DFT results

Crystal, System, Theory, Remark, Result
unsupported 6-cation-layer Hf0.5Zr0.5O2 (110) slab cleaved from the tetragonal P42/nmc phase, "indices in the a, b, c = 3.6, 3.6, 5.2 Å setting, Hf/Zr alternating plane by plane, after adsorption of 2 HCl per side per 26 Å² cell", HSE06 on r2SCAN+rVV10 geometries, not checked against measurements; it may have no barrier to the lower form; only metastable, "E_surf (mean of both faces, relative to the crystal and free HCl at 0 K) 0.09 J/m²; excess energy over the bulk monoclinic (P21/c) polymorph and free HCl molecules at 0 K 148.0 meV per cation; mean HCl uptake energy per molecule, relative to the adsorbate-free film (negative if downhill) -1.413 eV"
unsupported 8-cation-layer HfO2 (100) slab cleaved from the tetragonal P42/nmc phase, "indexed in a 3.6 × 3.6 × 5.2 Å basis, double-sided NH3 adsorption, 3 per side per 37 Å² cell", r2SCAN+rVV10, not checked against measurements, "E_surf (mean of both faces, relative to the crystal and free NH3 at 0 K) 0.35 J/m²; excess energy over the bulk monoclinic (P21/c) polymorph and free NH3 molecules at 0 K 229.0 meV per cation; E_rel of the parent crystal (reference: bulk monoclinic P21/c) 127.8 meV per cation"
unsupported 8-cation-layer (110) slab cleaved from ferroelectric o-ZrO2 (Pca21), "polarization along c, NH substituted for O on both surfaces, 1 per surface per 37 Å² cell", r2SCAN on r2SCAN+rVV10 geometries, not checked against measurements, "E_surf (mean of both faces, relative to the crystal and free NH3 and H2O at 0 K) 2.17 J/m²; E − E_ref (ref.: bulk monoclinic P21/c with isolated NH3 and H2O at 0 K) 679.6 meV per cation; E_rel of the parent crystal (reference: bulk monoclinic P21/c) 50.0 meV per cation; reaction energy relative to the bare film per O replaced by NH, with NH3 consumed and H2O released (negative if favorable) 1.201 eV"